{"compound": "MnFe6Al5", "space_group": "Cmmm", "method": "DFT (r2SCAN)", "density of states within about 0.4 eV of the Fermi energy [states/eV per atom]": 1.014, "spin polarization ratio near the Fermi energy [%]": -36.64, "max. atomic spin moment ms [μB]": 2.543}
{"compound": "Zr3Co3Zn2Hg", "space_group": "Amm2", "system": "-1.5% biaxial strain in the (001) plane", "method": "DFT (r2SCAN)", "density of states within about 0.4 eV of the Fermi energy [states/eV per atom]": 0.687, "spin polarization ratio near the Fermi energy [%]": -10.90, "max. atomic spin moment ms [μB]": 1.575}
{"compound": "V2Nb2Ti3N7", "space_group": "R3m", "method": "DFT (PBEsol)", "density of states within about 0.4 eV of the Fermi energy [states/eV per atom]": 0.568}
{"compound": "Al5NbTi6", "space_group": "Cmmm", "method": "WC", "density of states within about 0.4 eV of the Fermi energy [states/eV per atom]": 0.900}
{"compound": "Nb4HfSe7Te3", "space_group": "P3m1", "method": "LAK", "density of states within about 0.4 eV of the Fermi energy [states/eV per atom]": 0.485}
{"compound": "MoTiSi6C8", "space_group": "R3m", "system": "external pressure of 15 GPa", "method": "GFN1-xTB (tight binding)", "density of states within about 0.4 eV of the Fermi energy [states/eV per atom]": 0.361}
{"compound": "Ti2P", "space_group": "Pnma", "system": "lattice parameters set to V2P values", "method": "DFT (PBEsol)", "density of states within about 0.4 eV of the Fermi energy [states/eV per atom]": 0.697}
{"compound": "Nb12TiTa2", "space_group": "I4/m", "method": "DFT (LDA)", "density of states within about 0.4 eV of the Fermi energy [states/eV per atom]": 1.449}